Computed values

Task: estimate the PBEsol with a finer k-mesh on r²SCAN+rVV10 geometries result for a ferroelectric o-phase (Pca21) Hf$_{0.5}$Zr$_{0.5}$O$_{2}$ (001) layer between two grounded Ti-terminated TiN (111) contacts (8 cation planes thick, ordered alloy, rock-salt TiN strained to fit the film, abrupt single-domain model, polarization counted from cubic fluorite, with 1 O added for each outermost cation at its top interface, polarized away from the top interface) (remark: not checked against measurements; the film became distorted at an interface; the reference film became distorted at an interface; includes any change in the interface's reconstruction).
Answer: uncorrected ΔE$_{ox}$ (stoichiometric → oxidised interface, vs. O$_{2}$ at 0 K) -4.82 eV per O added